crystal	symmetry	functional	energy of mixing from AgInTe2 and AgInSe2 in the P21 structure [meV/atom]
AgInTeSe	P21	DFT (PBEsol)	8.976